Computed values

Task: estimate the rev-vdW-DF2 result for adsorbed N2O on Rh(111) with preadsorbed CO at 9.9 per nm² (in-plane cell area 1.01 nm²).
Answer: shortest interfacial N–Rh bond, adsorbate N to surface Rh 2.06 Å, intra-adsorbate N–N bond length 1.14 Å and N-O bond length of the adsorbed species 1.18 Å